With PBE+D4, we obtain for the (11-20) face of Al2PAs (R3m) (3.9 Å thick film) a surface energy of 0.86 J/m².
With r²SCAN+rVV10, we obtain for the (100) surface of NaLiAl2Se4 (C2221) (9.1 Å film) (remark: doubtful: it includes the strain energy of another functional's geometry) a surface energy of 1.10 J/m².